DFT results

According to r2SCAN+rVV10 shifted to the HSE06 gap, monoclinic Br6CuKY [C2] has a refractive index at long wavelengths of 1.86, an electronic permittivity of 3.44, a refractive index at 589 nm of 1.98, a birefringence at long wavelengths of 0.163, a birefringence at 589 nm of 0.276 and an onset of direct absorption at 1 per μm of 2.32 eV.